Simulation summary

We ran r2SCAN on Al1 Ga2 In2 Sb5 (#22) and found that its calculated density is 5.311 g cm⁻³ and its average nearest-neighbor distance is 2.708 Å.